Simulation summary

a free-standing (010) film of 12 cation layers cut from monoclinic (P21/c) Hf0.5Zr0.5O2, Hf and Zr in alternate planes, bare; r²SCAN+rVV10 (remark: not checked against measurements); average bond distance in metal layer 7 counting from the face with the higher vacuum energy 2.134 Å; average bond distance in metal layer 8 counting from the face with the higher vacuum energy 2.134 Å; average bond distance in metal layer 9 counting from the face with the higher vacuum energy 2.134 Å; average bond distance in metal layer 10 counting from the face with the higher vacuum energy 2.131 Å; average bond distance in metal layer 11 counting from the face with the higher vacuum energy 2.137 Å; average bond distance in metal layer 12 counting from the face with the higher vacuum energy 2.086 Å